Simulation summary

Within r2SCAN meta-GGA, orthorhombic PbSnSTe in Pmm2 (-1.5% biaxial strain in the (001) plane) is found to have an energy relative to the unstrained structure of 3.683 meV/atom and an average in-plane normal stress (+ tensile, − compressive) of -1.270 GPa.

rhombohedral WSTe in R3m (+1% biaxial strain in the (0001) plane, other dimensions held) was studied in r2SCAN+rVV10, where its energy relative to the unstrained structure equals 2.943 meV/atom and its average in-plane normal stress (+ tensile, − compressive) equals 2.209 GPa.

Within PET-OMAD-S (machine-learned potential), monoclinic ordered KCl0.5Br0.5 in C2/m (+2.25% shear strain between [100] and [010]) is found to have an energy relative to the unstrained structure of 0.719 meV/atom and a shear stress of 0.316 GPa.

orthorhombic BaSrSnTiO6 in Pmmm (+1.5% uniaxial strain along [001], other dimensions held) was studied in rigid-ion Morse (force field), where its energy relative to the unstrained structure equals 2.643 meV/atom and its σ_uniaxial (tensile > 0) equals 4.252 GPa.

orthorhombic ordered Cd0.375Hg0.375Zn0.25Se in Cmm2 (+2.4% biaxial strain in the (001) plane, other dimensions held) was studied in r2SCAN meta-GGA, where its energy relative to the unstrained structure equals 10.72 meV/atom and its average in-plane normal stress (+ tensile, − compressive) equals 2.476 GPa.

trigonal GeC in P3m1 (-3% biaxial strain in the (0001) plane) was studied in MACE-MPA-0 (machine-learned potential), where its energy relative to the unstrained structure equals 29.75 meV/atom and its average in-plane normal stress (+ tensile, − compressive) equals -13.09 GPa.

W3Ge2Si4 in Cm (+2.25% biaxial strain in the (001) plane) was studied in PET-OMat-S (machine-learned potential), where its energy relative to the unstrained structure equals 17.20 meV/atom and its average in-plane normal stress (+ tensile, − compressive) equals 8.295 GPa.

rhombohedral ordered Ge0.7Si0.3 in R3m (-1.5% biaxial strain in the (0001) plane) was studied in GFN1-xTB (tight binding), where its energy relative to the unstrained structure equals 5.159 meV/atom and its average in-plane normal stress (+ tensile, − compressive) equals -2.392 GPa.

rhombohedral ordered Ge0.125Si0.875 in R3 (+3.38% shear strain between [1-100] and [0001]) was studied in Tersoff (force field), where its energy relative to the unstrained structure equals 2.639 meV/atom and its shear stress equals 1.339 GPa.

Within DFT (PBE), monoclinic ordered Sn0.5Ge0.5Te in Pm (+3% biaxial strain in the (001) plane) is found to have an energy relative to the unstrained structure of 12.65 meV/atom and an average in-plane normal stress (+ tensile, − compressive) of 1.994 GPa.

Within PET-OMat-S (machine-learned potential), rhombohedral ordered Cd0.5Hg0.5Te in R3m (-1.5% uniaxial strain along [1-100], other dimensions held) is found to have an energy relative to the unstrained structure of 1.453 meV/atom and a σ_uniaxial (tensile > 0) of -0.844 GPa.

Within GFN1-xTB (tight binding), monoclinic Ga2AlPAs2 in Cm (+1% biaxial strain in the (001) plane) is found to have an energy relative to the unstrained structure of 1.465 meV/atom and an average in-plane normal stress (+ tensile, − compressive) of 1.005 GPa.

cubic Mo6PtAl in Pm-3 (+2% uniaxial strain along [001]) was studied in SevenNet-0 (machine-learned potential), where its energy relative to the unstrained structure equals 6.995 meV/atom and its σ_uniaxial (tensile > 0) equals 7.085 GPa.

Within DFT (PBE), trigonal TaWAl10 in P312 (-1.2% uniaxial strain along [11-20]) is found to have an energy relative to the unstrained structure of 1.389 meV/atom and a σ_uniaxial (tensile > 0) of -2.333 GPa.

clinopyroxene MgGeO3 (+3% uniaxial strain along [001]) was studied in SevenNet-l3i5+D3(BJ) (machine-learned potential), where its energy relative to the unstrained structure equals 5.983 meV/atom and its σ_uniaxial (tensile > 0) equals 5.844 GPa.

Within Tersoff (force field), trigonal ordered Si0.5Ge0.5 in P3m1 (-1% uniaxial strain along [1-100]) is found to have an energy relative to the unstrained structure of 0.973 meV/atom and a σ_uniaxial (tensile > 0) of -1.457 GPa.

Within DFT (PBEsol), monoclinic ZnI2O6 in P21 (+1.5% biaxial strain in the (001) plane, other dimensions held) is found to have an energy relative to the unstrained structure of 1.179 meV/atom and an average in-plane normal stress (+ tensile, − compressive) of 1.231 GPa.

orthorhombic ordered W0.5Mo0.5O3 in Pmma (-2% biaxial strain in the (100) plane) was studied in DFT (PBE), where its energy relative to the unstrained structure equals 14.51 meV/atom and its average in-plane normal stress (+ tensile, − compressive) equals -8.143 GPa.

Within DFT (PBE), orthorhombic ordered In0.4Ga0.4Al0.2Sb in Imm2 (-1.5% biaxial strain in the (001) plane) (remark: doubtful) is found to have an energy relative to the unstrained structure of 3.235 meV/atom.

CoB in Pnma (+1.6% biaxial strain in the (001) plane) was studied in DFT-LDA, where its energy relative to the unstrained structure equals 6.414 meV/atom and its average in-plane normal stress (+ tensile, − compressive) equals 8.420 GPa.

TaNbVN3 in P-6 (-3% biaxial strain in the (0001) plane) was studied in PET-MAD-S 1.6 (machine-learned potential), where its energy relative to the unstrained structure equals 38.09 meV/atom and its average in-plane normal stress (+ tensile, − compressive) equals -19.62 GPa.

Ga2AlAs2Sb in I-4m2 (-0.5% biaxial strain in the (001) plane) was studied in DFT (PBEsol), where its energy relative to the unstrained structure equals 0.398 meV/atom and its average in-plane normal stress (+ tensile, − compressive) equals -0.509 GPa.

Within DFT (PBEsol), a 2D form of ordered Hf0.5Zr0.5Se2 (+0.8% biaxial strain in its plane) is found to have an energy relative to the unstrained structure of 1.275 meV/atom and a mean normal membrane stress (tension positive) of 0.649 N/m.

Ti6CN5 in C2/m (+2.25% biaxial strain in the (100) plane, other dimensions held) was studied in GFN1-xTB (tight binding), where its energy relative to the unstrained structure equals 16.20 meV/atom and its average in-plane normal stress (+ tensile, − compressive) equals 11.26 GPa.